1. WSeS in #187, 4:4 superlattice: MACE-MPA-0+D3(BJ) (machine-learned potential) volume 19.1 Å³/atom
2. GeGaSbTe4, two-dimensional crystal, bilayer, parallel stacking, Te over Sb: LDA (remark: doubtful) density of states within about 0.2 eV of the Fermi level 0.670 states/eV per atom
3. WSeTe, two-dimensional crystal, parallel-stacked bilayer with Te in the hollow position: PET-MAD-S 1.6+D3(BJ) (machine-learned potential) binding energy of the two layers 0.421 J/m²
4. Ta2Nb2C2TeS in #25, 3:3 superlattice: GGA-PBE (remark: doubtful: the average over energy may be far from the value at the Fermi level itself, and can even change the other way) density of states within about 0.4 eV of the Fermi level 0.283 states/eV per atom
5. AuNiPdIn in #156: GGA-PBEsol formation energy 0.10 eV/atom
6. Mg3In3Ge2 in Pm: GGA-PBE volume 22.8 Å³/atom
7. MnNiSTe in #156: AM05 volume 16.3 Å³/atom
8. InS, two-dimensional crystal: r2SCAN+rVV10 ionization energy 6.71 eV